Within r2SCAN meta-GGA, KSnAsS (P3m1) is found to have a formation enthalpy of -0.62 eV per atom. Li2O2 (C2/m) was studied in r2SCAN meta-GGA, where its formation enthalpy equals -1.50 eV per atom. As measured, Li2O2 (P63/mmc) has a formation enthalpy of -634.3 kJ/mol (298.15 K).